DFT results

When alpha-Bi₂O₂(SeO₃) [No. 39] is calculated with r2SCAN+rVV10, the formation energy per atom is -1.26 eV atom⁻¹. Experiment gives it a formation enthalpy of -902.5 kJ/mol (polycrystal, 298.15 K, solution calorimetry).
We ran r2SCAN on Ga2O3 [Ia-3] and found that its calculated min. direct gap is 3.37 eV. In experiments on Ga2O3 (β, C2/m), the smallest direct gap is 4.9 eV (ARPES).
When a (1 0 0)-oriented Ti₂Fe₄GeSi surface [No. 123] (non-spin-polarized) is calculated with PBEsol, the surface energy per unit area is 3.16 J/m².
When Mn₇Al₆B₂₈ [No. 175] is calculated with r2SCAN, the magnetic moment per atom is 0.00 μ_B/atom.
When NaLi₄Mg₄Zn₅BeAl₅Te₂₀ [No. 82] is calculated with HSE06, the calculated energy band gap is 2.74 eV.
When NaNb₃O₈ [No. 11] is calculated with r2SCANh, the magnetic moment per atom is 0.00 μ_B/atom.
We ran r2SCAN on HfVOs [No. 74] and found that its formation energy per atom is -0.53 eV atom⁻¹.
We ran r2SCAN on the (21-31) surface of Mg3Pt5B [P-62m] and found that its surface energy per unit area is 1.62 J/m².
We ran r2SCAN+rVV10 on In₃Sb₂ [No. 164] and found that its calculated energy band gap is 0.00 eV.
We ran r2SCAN on a (0001)-oriented BiIn₂AsO₆ surface [No. 146] and found that its surface energy per unit area is 0.15 J/m².
We ran r2SCAN+rVV10, against HSE06's band edges on Al on Si's site in Be2SiS2Br4 [Fdd2] and found that its distance of the deepest charge transition level from the closer band edge is 1.59 eV, its acceptor ionization energy ΔEA from the valence band edge is 1.59 eV, its classical capture barrier is 1.59 eV and its acceptor-related emission peak energy is 2.31 eV.
We ran r2SCAN on ScGaTe₃ [No. 62] and found that its density is 5.07 g/cm^3, its decomposition energy (negative if stable) is -14 meV per atom and its atomization energy per atom is 3.67 eV atom⁻¹.